First-principles data

low-density a-InGaZnO<sub>4</sub> (ρ = 5.53 g/cm³), O atom (bonded to 2 In, 1 Ga and 1 Zn at 1.89 to 2.26 Å), defect-free quenched configuration #7
functional: r2SCAN with semicore states
remark: such values missed their lab check; a learned potential made the glass
¹⁷O C_Q: -2.17 MHz